amorphous SiO2 with 4.1 OH per nm², reaction O-[C3H9Si]* + Hf(NO3)4 → O-Hf(NO3)3* + [C3H9Si]NO3 at a full inhibitor layer of (dimethylamino)trimethylsilane (bound by SiMe3(NMe2) + H* → SiC3H9* + C2H7N; 2.8 per nm²), less one molecule per cell,, 1.45 nm² cell, gas at 10 Pa / transition-state theory on HSE06-D3(BJ)//r²SCAN+rVV10 (remark: not checked against measurements; one patch of a glass that a learned potential made; the slab has a lower form; with estimated vibrations) / log10 k_fwd (k_fwd in s⁻¹, adsorbed reactant) at 250 °C: -7.5